With RPBE, we obtain for Ga2Al2NAsP2 [Cm, monoclinic] (remark: doubtful: it includes the strain energy of another functional's geometry) an energy relative to the composition-weighted average of Ga2Al2NP3 and Ga2Al2NAs3 in their Cm forms of -8.582 meV atom⁻¹.